Relaxed structures from a DFT study of Ca on Al's site next to F on O's site in Al2O3 (R-3c)

They can include metastable forms, forms that only their symmetry keeps from distorting, and reference structures, such as a clean host or a free molecule. Many lattices were held, and may come from another functional. Learned potentials proposed many of the starting structures, and made any amorphous part.

A supercell with the defect (75 Al, 1 Ca, 1 F and 113 O atoms, charge +2, net moment 2 μB), relaxed in HSE06:
190
Lattice="4.7596 10.9917 -4.3321 7.1393 -9.6178 -4.3321 -11.8989 -1.374 -4.3321" pbc="T T T"
Al -0.014 0 -11.085
Al -0.076 -2.745 -10.646
Al -2.391 1.379 -10.589
Al 2.373 1.37 -10.588
O 1.618 -2.832 -9.841
O -0.734 -1.267 -9.761
O -3.3 -0.014 -9.768
O -0.726 1.253 -9.76
O -3.11 2.869 -9.761
O -0.921 4.127 -9.763
O -3.096 5.406 -9.78
O -3.11 -5.385 -9.737
O -0.97 -4.096 -9.743
O -3.129 -2.855 -9.742
O 4.019 -1.278 -9.742
O 1.462 -0.019 -9.749
O 6.203 -0.011 -9.735
O 4.025 1.255 -9.748
O 1.653 2.86 -9.749
Al -4.765 -5.493 -8.896
Al -0.093 -5.44 -8.859
Al -2.385 -1.375 -8.916
Al 7.138 -1.375 -8.896
Al 2.407 -1.326 -8.854
Al -4.761 2.749 -8.864
Al -0.006 2.749 -8.939
Al 4.75 2.747 -8.903
Al -2.383 6.879 -8.921
Al -2.374 4.141 -8.46
Al -4.764 -8.238 -8.409
Al -2.414 -4.096 -8.419
Al -4.755 0.001 -8.439
Al 0.009 -0.009 -8.446
Al 4.771 0.006 -8.413
Al 9.506 -0.001 -8.415
Al 2.381 4.128 -8.426
Al -4.765 8.264 -8.442
Al 2.423 -4.118 -8.322
O 0.782 -6.771 -7.702
O 3.304 -5.57 -7.666
O -4.019 4.099 -7.665
O -3.84 -9.619 -7.581
O -6.416 -8.357 -7.587
O -1.678 -8.347 -7.574
O -4.03 -6.754 -7.577
O -6.219 -5.494 -7.593
O -1.46 -5.488 -7.579
O -4.042 -4.231 -7.576
O 5.502 -4.236 -7.57
O -6.416 -2.625 -7.578
O -1.656 -2.636 -7.573
O 3.113 -2.63 -7.584
O 7.861 -2.628 -7.574
O -3.838 -1.372 -7.575
O 0.935 -1.381 -7.591
O 5.676 -1.375 -7.574
O 10.42 -1.379 -7.59
O -6.416 -0.097 -7.567
O -1.63 -0.139 -7.597
O 3.114 -0.11 -7.568
O 7.855 -0.109 -7.585
O -3.979 1.45 -7.636
O 0.73 1.483 -7.595
O 5.486 1.491 -7.585
O 10.24 1.484 -7.591
O -6.286 2.719 -7.631
O 8.059 2.746 -7.592
O -1.443 2.756 -7.618
O 3.301 2.75 -7.596
O 0.732 4.026 -7.596
O 5.484 4.008 -7.595
O -6.432 5.621 -7.62
O -1.649 5.616 -7.583
O 3.11 5.609 -7.593
O -3.827 6.91 -7.599
O 0.929 6.863 -7.578
O -6.418 8.133 -7.592
O -1.651 8.129 -7.575
O -4.034 9.741 -7.588
O 0.728 -4.219 -7.525
Al -2.357 1.335 -6.852
Al -7.244 1.377 -6.865
Al -4.747 5.553 -6.867
Al -7.144 -6.868 -6.751
Al 2.382 1.388 -6.751
Al -2.395 -6.86 -6.726
Al 2.368 -6.885 -6.716
Al -4.766 -2.746 -6.739
Al -0.009 -2.728 -6.723
Al 4.774 -2.744 -6.72
Al 9.496 -2.75 -6.737
Al 7.137 1.381 -6.738
Al 0.003 5.512 -6.741
Al 4.76 5.489 -6.747
Al -2.394 9.601 -6.732
Al -4.764 -5.494 -6.26
Al -7.145 -1.368 -6.258
Al -2.39 -1.387 -6.259
Al 7.128 -1.362 -6.25
Al -9.529 2.767 -6.264
Al 0.033 2.806 -6.322
Al 4.764 2.752 -6.258
Al -2.369 6.861 -6.258
Al 2.386 6.867 -6.258
Al 7.138 6.859 -6.259
Al 2.356 -9.636 -6.212
Al -0.008 -5.462 -6.225
Al 4.789 -5.518 -6.219
Al 2.375 -1.37 -6.231
Ca -4.715 2.833 -5.985
O -0.888 1.392 -5.501
O 4.025 -9.724 -5.43
O 1.64 -8.132 -5.432
O 6.419 -8.136 -5.405
O -0.909 -6.868 -5.442
O 3.83 -6.882 -5.429
O -3.105 -5.606 -5.42
O 1.654 -5.614 -5.44
O 6.423 -5.609 -5.395
O -5.489 -4.015 -5.415
O -0.738 -3.994 -5.4
O 4.021 -4.026 -5.446
O -8.065 -2.735 -5.423
O -3.308 -2.749 -5.405
O 1.454 -2.741 -5.407
O 6.21 -2.746 -5.412
O -10.25 -1.484 -5.418
O -5.491 -1.509 -5.402
O -0.733 -1.472 -5.412
O 4.025 -1.49 -5.412
O -7.886 0.133 -5.425
O -3.106 0.112 -5.399
O 1.626 0.115 -5.417
O 6.4 0.117 -5.41
F -5.721 1.096 -5.36
O -10.432 1.381 -5.417
O 3.826 1.375 -5.417
O -7.797 2.623 -5.438
O -2.676 2.554 -5.359
O 1.642 2.638 -5.437
O 6.411 2.635 -5.42
O 4.008 4.232 -5.438
O -0.678 4.258 -5.417
O -5.644 4.662 -5.372
O -3.304 5.464 -5.413
O 1.466 5.51 -5.414
O 6.207 5.489 -5.428
O -0.728 6.761 -5.408
O 4.027 6.756 -5.429
O 1.649 8.354 -5.409
O 6.416 8.358 -5.425
O 3.831 9.617 -5.414
Al 4.762 -8.248 -4.564
Al -2.384 -4.123 -4.567
Al 2.382 -4.122 -4.571
Al -9.542 -0.004 -4.578
Al 4.753 0.001 -4.575
Al 2.366 4.124 -4.592
Al 4.76 8.236 -4.603
Al -4.694 -0.154 -4.487
Al 0.023 -0.055 -4.517
Al -2.261 4.175 -4.522
Al 2.378 -6.873 -4.077
Al -4.769 -2.8 -4.088
Al -0.002 -2.768 -4.077
Al 4.761 -2.743 -4.082
Al 2.355 1.364 -4.115
Al 0.036 5.516 -4.089
Al 4.744 5.488 -4.118
Al -7.218 1.334 -4.046
Al -2.377 1.337 -3.979
O 3.107 -5.383 -3.267
O 0.926 -4.131 -3.258
O 3.108 -2.862 -3.263
O 3.293 0.008 -3.257
O -4.057 1.261 -3.296
O 0.713 1.251 -3.258
O 3.044 2.858 -3.277
O -1.652 -2.86 -3.243
O -4.031 -1.3 -3.218
O 0.726 -1.275 -3.239
O -6.219 -0.014 -3.238
O -1.45 -0.016 -3.243
O -1.622 2.849 -3.191
O 0.917 4.13 -3.245
O 3.099 5.382 -3.244
Al -2.375 -1.4 -2.38
Al 2.389 -1.382 -2.415
Al 0.026 2.747 -2.386
Al 0.003 -0.003 -1.896
